NiP$_{2}$O$_{6}$ (P$\bar{3}$1m, trigonal), neutral vacant oxygen site (VO), 27-atom cell
functional: DFT (PBEsol)
remark: not the ground state
M$_{tot}$ per cell: 6 μB
maximum local spin moment: 1.628 μB